crystal, system, functional, remark, result
"P42/nmc tetragonal HfO2, Zn on 9.38% of cation sites, compensating O vacancies on 4.69% of O sites", "relaxed lattice parameters and positions (zero stress), one Hf29Zn3O61 SQS, no configurational averaging", HSE06, "not checked against measurements; the tetragonal cell is distorted, and is tetragonal only on average", shortest axis of the pseudocubic unit cell 5.079 Å; intermediate-length cell edge in the pseudocubic setting 5.087 Å; longest pseudocubic axis 5.112 Å
"H/Ru(0001) (1 ML, fcc hollow)", "surface Ru atom (bonded to 3 H and 9 Ru, and to Co of the adsorbate; level with the adsorbate-free surface's top heavy atom) beside reacted Co(CO)3(NO) (turned into C3HCoNO4 (with H from the slab, on H and Ru)), 0.99 nm⁻² coverage", r²SCAN+rVV10, other products may be lower, minimum Ru–H bond length 1.81 Å; longest Ru–H bond length 1.84 Å; minimum bond distance r_min(Ru–Ru) 2.64 Å; longest Ru–Ru bond 2.74 Å; length of the Ru-Co bond to the adsorbed species 2.98 Å